Simulation summary

formula, symmetry, system, theory, remark, result
"t-Hf₀.₅Zr₀.₅O₂ (112) slab in vacuum (P42/nmc, 8 cation layers)", -, "alternating Hf/Zr planes, 2 Cl substituting for each of 1 O per 37 Å² per side, indexed to a 3.6 × 3.6 × 5.2 Å cell", one-shot HSE06 on r2SCAN+rVV10 orbitals and geometries, not checked against measurements; it may have no barrier to the lower form; only metastable, "surface energy (mean of both faces, relative to the crystal and free HCl and H2O at 0 K) 0.42 J/m²; energy relative to the bulk monoclinic (P21/c) phase and free HCl and H2O at 0 K 245.9 meV per cation"
SiH3CH3 adsorbed on Si-terminated IrSi(011) (axes b < a < c) precovered with 8.9 CH3 per nm², -, 1.57 nm² cell, rev-vdW-DF2, this method missed its lab check on clean surfaces; the layer rearranges into a lower form than its reference, adsorption energy (negative if bound) -0.25 eV
In₂O₃ (amorphous), -, "In atom (bonded to 5 O; 3.74 Å from the defect) at interstitial H (charge -1; as a hydroxyl; nearest metals In at 2.5 Å, In at 2.6 Å, In at 2.8 Å, In at 2.9 Å and In at 3.0 Å)", r2SCAN, "not checked against measurements; a learned potential made the glass; it may ionize in a larger cell; metals trap two of the electrons, and in HSE06 such forms are almost never as stable as charge +1; includes a lasting rearrangement of the glass; without the cell's charged background, about 0.2 eV higher per unit of positive charge; with the core hole its sign may differ", initial-state In 1s binding-energy shift (relative to its element's mean in the defect-free film) -0.01 eV; initial-state In 1s binding-energy shift (relative to the same atom without the defect) 0.20 eV
Si(100)-(2×1) surface made up of H–Si–Si–NH₂ dimers with all NH₂ groups on one side of the row, -, "band of the Hf-N stretch of NH bonded to Hf and Si (one mode per cell) at the reacting site after the step N-H* + Hf(NEtMe)4 → N-Hf(NEtMe)3* + HNEtMe, simulation cell of 1.2 nm²", PBEsol, the product may have lower forms, harmonic wavenumber 450 cm-1
zinc blende GaP, -, "vacancy–silicon defect pair (V_{Ga}–Si_{Ga}), charge 0, spin 1, about Cs symmetry, nucleus: P with 3 Ga at 2.35 Å, with the most spin, mean of 2 alike", DD-PBE0 on HSE06 geometries, -, net spin on the atom (in its Voronoi cell) 0.546 electrons
a-InGaZnO (In:Ga:Zn = 3:1:1), -, "O atom (neighbours Zn at 1.99 Å (which has 4 O), In at 2.15 Å (5 O), In at 2.15 Å (5 O), In at 2.17 Å (6 O); 2.56 Å from the defect) at an O vacancy (charge 0; the missing O was bonded to 4 In; nearest metals In at 1.8 Å, In at 2.1 Å, In at 2.4 Å, In at 2.6 Å and In at 3.8 Å), broadened by 1 eV, energy scale aligned to the experimental peak of ZnO", r2SCAN with a full core hole, not checked against measurements; a learned potential made the glass, peak cross-section of the O K-edge absorption (1st of 4 peaks) 0.66 Mb; peak cross-section of the O K-edge absorption (2nd of 4 peaks) 0.67 Mb; peak cross-section of the O K-edge absorption (3rd of 4 peaks) 1.01 Mb; peak cross-section of the O K-edge absorption (4th of 4 peaks) 0.32 Mb
amorphous oxide of In and Ga in the atomic ratio 1:1, -, "In atom (neighbours O at 2.05, 2.05, 2.05 and 2.07 Å; nearest metal Ga at 3.16 Å; 4.93 Å from the defect) at an O vacancy with one H 3.1 Å away (charge 0; as H on metal; the missing O was bonded to 1 In and 2 Ga; the metals nearest to the vacant site are Ga at 1.9 Å, Ga at 2.2 Å, In at 2.2 Å, Ga at 2.6 Å and Ga at 3.5 Å)", HSE06 on r2SCAN geometries, a learned potential made the glass; it may ionize in a larger cell; this form is never the stable one in HSE06, net s spin on the atom (in its PAW sphere) 0.002 electrons; net p spin on the atom (in its PAW sphere) 0.000 electrons; net d spin on the atom (in its PAW sphere) 0.000 electrons
"t-ZrO₂ (101) slab in vacuum (P42/nmc, 6 cation layers)", -, "indexed on a 3.6 × 3.6 × 5.2 Å cell, with 2 H2O taken up on each face, doped with 2 Al for Zr and 1 O vacancy per 45 Å² cell, dopants in the outermost cation layer", PBEsol on r2SCAN+rVV10 geometries, not checked against measurements; includes a lasting rearrangement of the host; sensitive to the arrangement of H, change on doping in the vacuum-level step (face near the dopants minus far face) 0.25 eV
TiN(111) with NH adsorbed at 100% of the lattice positions that the next N atoms would occupy, -, "C atom (in C2H5Zn; bonded to 2 H, C and Zn) of the adsorbed product of the step N-H* + ZnEt2 → N-ZnEt* + C2H6, surface concentration Γ = 1.08 nm⁻²", r2SCAN on r2SCAN+rVV10 geometries, an idealized termination; the product may have lower forms, Bader charge of C (ground state) -0.30 e
amorphous oxide of In and Ga in the atomic ratio 3:1, -, "O atom (bonded to 2 In and 2 Ga at 1.83 to 2.37 Å), defect-free quenched configuration #5", HSE06 on r2SCAN geometries, "such values missed their lab check; a learned potential made the glass; the sign means little, as η is near 1", quadrupole coupling C_Q of ¹⁷O -3.02 MHz
Al₃Sc, Pm3̄m, "randomly distributed substitutional Pd on Al sites, mean over directions with stationary atoms, defect-to-lattice-site ratio 2.9:100, or 4% of the aluminum positions", LDA + Kubo-Greenwood on PBEsol geometries, -, residual resistivity 30.1 μΩ cm; residual resistivity per defect concentration 10 μΩ cm per % of sites
GaN, -, "Tc on the Ga site, charge +2, spin 1, about C3v symmetry, nucleus: Tc with 4 N at 1.90 to 1.92 Å, part of the defect and with the most spin", r2SCAN on HSE06 geometries, -, net spin on the atom (in its Voronoi cell) 1.389 electrons
heterogeneous reaction Ni(CO)₄(gas) + 2 SiH₃Cl(gas) → NiSi(solid) + SiH₂Cl₂(gas) + 4 CO(gas) + 2 H₂(gas), -, -, CCSD(T) with measured sublimation enthalpies and rev-vdW-DF2's formation energy of the solid, -, reaction enthalpy at 298 K 0.48 eV
4H-SiC, -, "fluorine–beryllium defect pair (Fᵢ–Be_{Si}), lowest formation energy configuration for each q", HSE06, not checked against measurements, lowest principal value of the elastic dipole (positive if it expands the crystal) (charge 0) 5.2 eV; middle principal value of the elastic dipole (positive if it expands the crystal) (charge 0) 10.4 eV; highest principal value of the elastic dipole (positive if it expands the crystal) (charge 0) 22.6 eV
[VO(H₃SiO₄)₂(H₂O)₃]⁺(aq), -, "distorted octahedral, singlet, ligand bound by 2 O, protonated at O ×6; ligand, in any protonation state: silicate", ωB97M-V/SMD//B3LYP-D4 with no outer waters, -, lowest Wiberg bond order from V to the ligand's O 0.91; highest Wiberg bond order from V to the ligand's O 0.93; Wiberg bond order from V to oxo 2.13; lowest Wiberg bond order from V to water 0.16; highest Wiberg bond order from V to water 0.33
aluminum adatom defect on an unsupported buckled honeycomb arsenic monolayer, -, -, r2SCAN+rVV10, depends on the cell's size; not checked against measurements, binding energy of the free neutral atom to the sheet (positive if bound) 1.69 eV
HfC, Fm3̄m, "bound F–vacancy pair, with the vacancy on the C site,, F coordinated by 6 Hf, vacancy formation energy included, F from HF releasing H₂, removed C referenced to elemental C", PBEsol on rescaled r2SCAN geometries, not checked against measurements, solution energy (without zero-point energy) -0.21 eV; solution energy (with zero-point energy from r2SCAN) -0.28 eV
a-InGaZnO (In:Ga:Zn = 2:3:1), -, "102 O atoms, defect-free quenched configuration #5", r2SCAN, such values missed their lab check; a learned potential made the glass, mean size of the quadrupole coupling C_Q of ¹⁷O (over all) 3.96 MHz; mean size of the quadrupole coupling C_Q of ¹⁷O (over the 59 bonded to 3 metals) 4.88 MHz; mean size of the quadrupole coupling C_Q of ¹⁷O (over the 41 bonded to 4 metals) 2.57 MHz
Ge(110)-H surface (one H on each top Ge atom) at an adsorbed HCl coverage of 4.4 per nm², -, cell area 1.36 nm², r2SCAN+rVV10, "a rebuilt layer, which a real surface needn't reach; from a provisional projection", mean H-Ge ICOHP (added H bonded to 1 Ge) -6.09 eV; mean H-Ge bond order ICOBI (added H bonded to 1 Ge) 0.92
Ge vacancy near the interface of pseudomorphic Si₀.₅Ge₀.₅ on Si(001), -, "2.1 Å into the Si₀.₅Ge₀.₅ from interface 1, site bonded to 4 Si", HSE06, one site in one model, "net spin moment (charge state -1) 1 μB; shortest distance across the vacancy, Si-Si (charge state -1) 2.73 Å; largest Hirshfeld spin of one atom, on Si (charge state -1) 0.22 μB"
w-AlN:Fe with Fe at 25% of cation sites, -, "cell and ions relaxed to zero stress, single Al₃₆Fe₁₂N₄₈ SQS cell", HSE06, an electronic state is unsure, longitudinal sound speed along c at open circuit 9.81 km/s
Ta monomer on Ni(100), -, -, r2SCAN+rVV10, this method missed its lab check on metal adatoms, adsorption energy from the free atom (negative if bound) -7.228 eV
aqueous-phase ligand substitution step [TiO(C₂H₅NO₂)(H₂O)₄]²⁺ + C₂H₅NO₂ ⇄ [TiO(C₂H₅NO₂)₂(H₂O)₃]²⁺ + H₂O, -, "ligand, in any protonation state: glycinate", r2SCAN-D4/SMD//B3LYP-D4 with no outer waters, "not checked against measurements, and ωB97M-V/SMD's mean absolute error on binding constants is 9.3 log units", log10 of the equilibrium constant at 25 °C 8.3
Ti(N(CH3)2)2Cl2 adsorbed on Si/Ti-terminated Ti5Si3(0001), -, -, optB88-vdW//rev-vdW-DF2, the same calculation in rev-vdW-DF2 missed its lab check, "adsorption energy (negative if bound) -3.46 eV; formation energy (against Ti(s), CH4(g), NH3(g), HCl(g) and H2(g)) -3.72 eV"